Simulation summary

1. TiN [Fm-3m], free-standing 0.21 nm thick (100) film, 1 atomic layer: r²SCAN (remark: not checked against measurements; magnetic here, unlike the bulk, perhaps spuriously) formation energy per atom relative to the parent bulk crystal at 0 K 1.044 eV/atom, surface excess energy based on nominal area at 0 K 1.86 J m⁻²
2. cubic RhAl [Pm-3m, #221], freestanding [110]-oriented nanowire, 0.8 nm in diameter,, modeled as a periodic Al8Rh8 cell of 16 atoms: r²SCAN (remark: not checked against measurements) formation energy per atom relative to the parent bulk crystal at 0 K 1.075 eV/atom, surface excess energy based on nominal area at 0 K 2.61 J m⁻²
3. hexagonal Os [P63/mmc, #194], freestanding [2-1-10]-oriented nanowire, 0.63 nm in diameter,, 6-atom repeat unit: r²SCAN (remark: not checked against measurements) formation energy per atom relative to the parent bulk crystal at 0 K 2.133 eV/atom, surface excess energy based on nominal area at 0 K 3.81 J m⁻²
4. Al [Fm-3m], free-standing 1.2 nm thick (100) film, 6 atomic layers: r²SCAN (remark: not checked against measurements) formation energy per atom relative to the parent bulk crystal at 0 K 0.178 eV/atom, surface excess energy based on nominal area at 0 K 1.07 J m⁻²
5. orthorhombic TiSi2 [Fddd, #70], freestanding [100]-oriented nanowire, 0.47 nm in diameter,, a < b < c setting, 6 atoms per wire unit cell, composition Ti2Si4: r²SCAN (remark: not checked against measurements; partly reconstructed from the ideal cut; magnetic here, unlike the bulk, perhaps spuriously) formation energy per atom relative to the parent bulk crystal at 0 K 1.292 eV/atom, surface excess energy based on nominal area at 0 K 1.75 J m⁻²
6. cubic CoSi2 [Fm-3m, #225], unsupported (100) film with a thickness of 3.1 nm, made, 23 atomic layers, symmetric Si termination: PBEsol on rescaled r2SCAN geometries (remark: not checked against measurements) excess energy with respect to bulk at 0 K with diamond-cubic silicon as the reference for surplus atoms 0.089 eV/atom, surface energy per nominal area at 0 K (excess atoms referenced to diamond-cubic Si) 1.78 J m⁻²
7. hexagonal Co [P63/mmc, #194], freestanding [0001]-oriented nanowire, 1.05 nm in diameter,, 33-atom repeat unit: PBEsol (remark: not checked against measurements) formation energy per atom relative to the parent bulk crystal at 0 K 0.748 eV/atom, surface excess energy based on nominal area at 0 K 3.03 J m⁻²
8. NiAl [Pm-3m], free-standing 0.61 nm thick (110) film, 3 atomic layers: RPBE on rescaled r2SCAN geometries (remark: not checked against measurements) formation energy per atom relative to the parent bulk crystal at 0 K 0.361 eV/atom, surface excess energy based on nominal area at 0 K 1.44 J m⁻²
9. tetragonal WSi2 [I4/mmm, #139], unsupported (110) film with a thickness of 0.68 nm, made, number of atomic layers N = 3: r²SCAN (remark: not checked against measurements) formation energy per atom relative to the parent bulk crystal at 0 K 0.594 eV/atom, surface excess energy based on nominal area at 0 K 2.41 J m⁻²